Simulation summary

* Zn(C2H5)2 + NH2 → Zn(C2H4)(C2H5) + NH3 (abstraction, gas phase): ωB97X-D3(BJ) Hirshfeld charge on the Zn in the first product 0.46 e, N-H distance (new bond in the second product) 1.01 Å, N-H Mayer bond order (new bond in the second product) 1.00, Hirshfeld charge on the N in the second product -0.33 e
* polar o-phase (Pca21) Hf0.5Zr0.5O2 (111) film with 6 layers of metal ions and vacuum on both sides, polar axis c, Hf and Zr in alternate planes, with 1 × (OH⁻ added on the positive face and H⁺ added on the negative face), doped with 1 Sr for Hf and 1 O vacancy per 45 Å² cell, dopants in the middle layers: r2SCAN+rVV10 (remark: not checked against measurements; the doped film is only metastable; includes a rearrangement of a face; sensitive to the arrangement of H; its sign can depend on which middle layer the dopants took) change on doping in the vacuum-level step (polarization's positive face minus polarization's negative face) 1.06 eV
* Ru at the Ir(111)/TaN(0001) coincidence interface with N-terminated WC-type TaN, substituting for Ir 1.0 Å from the interface plane, one solute atom per 1.02 nm², matched at 16:13 surface cells, rotated by 13.9°, TaN strained by 2.7% and 2.7%: r²SCAN (remark: not checked against measurements; an idealized interface, with no sites tried inside the TaN) segregation energy from a substitutional site in bulk Ir (negative if bound) -0.01 eV
* amorphous In-Ga-Zn oxide (In:Ga:Zn = 2:1:1), In atom (neighbours O at 2.12, 2.13, 2.17, 2.17, 2.19 and 2.61 Å; nearest metal Ga at 3.04 Å; 4.5 Å from the defect) at an O vacancy with one H 2.0 Å away (charge 0; as H on metal; the missing O was bonded to 1 In, 1 Ga and 1 Zn; the metals nearest to the vacant site are Ga at 1.7 Å, In at 2.3 Å, Zn at 2.6 Å, Zn at 2.9 Å and Ga at 3.4 Å): HSE06 on r2SCAN geometries (remark: a learned potential made the glass; this form is never the stable one in HSE06) net s spin on the atom (in its PAW sphere) 0.001 electrons, net p spin on the atom (in its PAW sphere) 0.000 electrons, net d spin on the atom (in its PAW sphere) 0.000 electrons
* bond-breaking step CH3CH2OH* → CH2CH2OH* + H* on fluorine-precovered rhodium (111), 9.9 F nm⁻², 1.01 nm² cell: rev-vdW-DF2 (remark: not checked against measurements) reaction energy (each species adsorbed separately) 0.53 eV
* the reaction IrO(chd)* → Ir(chd)* + O* on Ir(100), chd: 1,3-cyclohexadiene: rev-vdW-DF2 (remark: this method puts whole depositions too far uphill) reaction energy (each species adsorbed separately) -0.18 eV
* (101) surface of α-cristobalite SiO2 with 4.9 Q³ silanols/nm², band of the O-H stretch of OH bonded to Hf and Si (one mode per cell) at the reacting site before the step O-Hf(OMe)3* + H2S → O-Hf(OMe)2(SH)* + MeOH (earlier: Hf(OMe)4 monomer binds at O-H and loses OMe as MeOH), 1.6 nm² cell: rev-vdW-DF2 (remark: not checked against measurements) infrared intensity (per cell, field normal to the surface) 14 km/mol
* reactant complex of the gas-phase ligand exchange Sc(acac)3 + AlH3 → ScH(acac)2 + AlH2(acac), singlet; acac: acetylacetonate: PBE0-D3(BJ)//ωB97X-D3(BJ) (remark: not checked against measurements) enthalpy at 298 K relative to the separated reactants -102.3 kJ/mol
* Si(OEt)4 adsorbed on hydroxylated bixbyite In2O3(111), with 3.4 bridging OH per nm², coverage 0.56 per nm², intact: r2SCAN+rVV10 (remark: not checked against measurements) adsorption energy (negative if bound) -2.01 eV
* amorphous In-Ga-Zn oxide (In:Ga:Zn = 1:3:2), O atom (bonded to 3 Ga; 3.05 Å from the defect) at an O vacancy with one H 2.2 Å away (charge -1; as H on metal; the missing O was bonded to 3 Ga; the metals nearest to the vacant site are Ga at 1.6 Å, Ga at 1.6 Å, Ga at 2.5 Å, Ga at 3.2 Å and Ga at 3.3 Å): r²SCAN (remark: such values missed their lab check; a learned potential made the glass; metals trap two of the electrons, and in HSE06 such forms are almost never as stable as charge +1) quadrupole coupling C_Q of ¹⁷O 5.53 MHz, field-gradient asymmetry η 0.35
* NH3 adsorbed on Mo(321) already carrying 3.0 (CH3)3CN adsorbates per square nanometre, 1.67 nm² cell: rev-vdW-DF2 (remark: this method missed its lab check on clean surfaces; the layer rearranges into a lower form than its reference; the search may have missed a lower arrangement of the layer) adsorption energy (negative if bound) -1.00 eV
* gallium monoarsenide in F-43m, cadmium on the gallium sublattice at the As-core 30° Shockley partial dislocation, Burgers vector 1/6⟨112⟩, line along ⟨110⟩, glide plane (111), core structure: glide set, with its core atoms paired along the line, one defect per 16.0 Å of line: r²SCAN (remark: this method missed its lab check in Si; includes the potential of a charged line, which depends on the cell) binding energy to the dislocation (positive if they attract, Fermi level 0.1 eV above the valence band) 0.55 eV, binding energy to the dislocation (positive if they attract, Fermi level 0.65 eV above the valence band) 0.55 eV
* β-Si3N4 (0001) facet functionalized with NH2 at 6.0/nm² and NH at 6.0/nm², V atom (in C6H14O3V; bonded to 3 O, and to N of the surface) of the adsorbed product of the step N-H* + VO(OiPr)3 → N-VO(OiPr)2* + iPrOH, coverage 0.67 per nm²: r2SCAN ΔSCF on r2SCAN+rVV10 geometries (remark: its lab check passed, but had no case like this; its calibration, in a metal, may not carry over; the product may have lower forms; less sure, as electrons probably drifted into a level that the hole pulls down; less sure for a transition metal in a compound) core-level V 2p3/2 binding energy (from the vacuum level of the adsorbate-free surface, calibrated to one measured line) 520.42 eV
* single Zn atom on pristine α-Al2O3(0001): r2SCAN+rVV10 distance to the nearest O atom (at its lowest site) 2.59 Å, height above the clean surface's outermost atom (at its lowest site) 2.15 Å, Bader charge (at its lowest site) 0.04 e, magnitude of its Hirshfeld spin moment (at its lowest site) 0.00 μB
* single Ge impurity in OSG (SiCOH) with a CH3/Si ratio of 1, charge +1, Fermi level at mid-gap, mean over cells' lowest sites: DD-PBE0 on r2SCAN geometries (remark: not checked against measurements; the glass is a bond-switching model) solution energy (against a free Ge atom) -0.55 eV
* zirconium(IV) silicate in I4_1/amd, Ru_i defect: HSE06 (remark: a lower state may be missing; a charge may not be stable; the carriers may be the host's own; this method missed its lab check) highest stable charge 5 e
* Pd on Ru's site in amorphous Ru46W28N26, mean over sites: PBEsol on r2SCAN geometries (remark: not checked against measurements; a learned potential made the glass; only 2 sites gave a value) substitution energy (against bulk Pd and bulk Ru) 0.41 eV
* O_i near the a-HfO2/a-Al2O3 interface, 3.2 Å into the amorphous HfO2 from interface 2, bonded to 1 Al + 1 Hf + 1 O at charge +2, bonded to 1 Al + 2 Hf at charge -2: HISS (remark: one site in one model; a metastable level in HSE06; its depth differs with its charge; the same calculation in HSE06 missed its lab check) transition level above valence band of amorphous HfO2 (-1/-2) 1.86 eV
* bare, unpassivated (100) TiN, F atom (bonded to C; one of 4 alike) of intact adsorbed hexafluorobutadiene, coverage 0.86 per nm²: PBEsol ΔSCF on r2SCAN+rVV10 geometries (remark: not checked against measurements; partly dissociated, with a bond stretched by over 18%; at best metastable, as a reacted form is lower) core-level F 1s binding-energy shift (relative to F bonded to C in gaseous C4F6, a mean over 4 such atoms, after adding the adsorbate-free surface's work function) -4.52 eV
* low-density a-InGaZnO4 (ρ = 5.24 g/cm³), O atom (of a hydroxyl; neighbours Zn at 2.03 Å (which has 4 O), Zn at 2.08 Å (4 O), Zn at 2.10 Å (4 O); H at 0.966 Å; 0.97 Å from the defect) at interstitial H (charge +1; as a hydroxyl; nearest metals Zn at 2.7 Å, Zn at 2.7 Å, Zn at 2.7 Å, Zn at 3.5 Å and In at 3.8 Å), 1 eV broadening, energy scale calibrated to ZnO's measured peak: r2SCAN with a full core hole (remark: such values missed their lab check; a learned potential made the glass) onset of the O K-edge absorption (where the cross-section reaches 0.25 Mb) 533.71 eV, centroid of the O K-edge absorption (over 528 to 548 eV) 539.35 eV, peak energy of the O K-edge absorption (1st of 3 peaks) 536.4 eV, peak energy of the O K-edge absorption (2nd of 3 peaks) 542.1 eV, peak energy of the O K-edge absorption (3rd of 3 peaks) 544.7 eV
* two layers of pseudomorphic Ag on Pt(111): RPBE (remark: the added element's arrangement is assumed) work function 4.4 eV
* amorphous SrTiO3 with one added Zn atom, Fermi level at mid-gap: r2SCAN+rVV10 on r2SCAN geometries (remark: not checked against measurements; a learned potential made the glass) most stable charge state 2 e
* H-covered Ge(001)-2×1, neutral Pb atom on Ge's site, 1.28 nm² cell: r2SCAN+rVV10 (remark: this method missed its lab check) segregation energy from the ninth atomic layer to the top atomic layer (negative if favourable) -0.04 eV, segregation energy from the ninth atomic layer to the second atomic layer (negative if favourable) -0.18 eV, segregation energy from the ninth atomic layer to the third atomic layer (between the dimer rows) (negative if favourable) -0.28 eV, segregation energy from the ninth atomic layer to the third atomic layer (under a dimer row) (negative if favourable) 0.11 eV, segregation energy from the ninth atomic layer to the fourth atomic layer (between the dimer rows) (negative if favourable) -0.18 eV, segregation energy from the ninth atomic layer to the fourth atomic layer (under a dimer row) (negative if favourable) 0.17 eV
* product complex of the gas-phase protolysis MnCp2 + HI → MnCpI + CpH, sextet: ωB97M-V//ωB97X-D3(BJ) (remark: not checked against measurements; a ground state's spin is unsure) enthalpy at 298 K relative to the separated reactants -101.6 kJ/mol